Formula  Symmetry  System  Method  Remark  Result
monoclinic LaRb3Cl6  #12  (010) surface, 8.0-Å-thick slab  r2SCAN  -  electron affinity 1.73 eV
Pd2AuSn4  R-3m  (10-11) surface, 11.2 Å film  optPBE-vdW  doubtful: it includes the strain energy of another functional's geometry  surface energy 0.68 J/m2
orthorhombic Al3Cu2Ba  #63  Zn-for-Cu substitution (Zn_Cu), substituted fraction x = 1/8  r2SCAN  -  lattice constant a 10.92 Å; lattice constant b 8.171 Å; lattice constant c 5.173 Å; mean distance from the doped site to its 8 nearest neighbours 2.611 Å; change in volume per atom 0.924 %
Be3HgZn2Te6  P3m1  P substituting for Te (next to 3 Be and 1 Zn), 1 in 18  PBEsol  -  substitution energy 0.90 eV
tetragonal FeIrCaGe2  #119  (100) surface, 8.1-Å-thick slab  r2SCAN  doubtful: it includes the strain energy of another functional's geometry  surface energy 1.23 J/m2
rhombohedral Al6As5Sb  #146  neutral vacancy on the As sublattice (V_As) (site 3 of 3), 48-atom cell, μi = μi(pure element)  LDA  doubtful: it includes the strain energy of another functional's geometry  formation energy 3.81 eV
tetragonal In3MgBa  #119  -  r2SCAN  -  volume 29.5 Å³/atom
orthorhombic PbCuYbSe3  #63  neutral Pb-on-Yb antisite (Pb_Yb), 36-atom cell, μi = μi(pure element)  PBEsol  -  formation energy 3.70 eV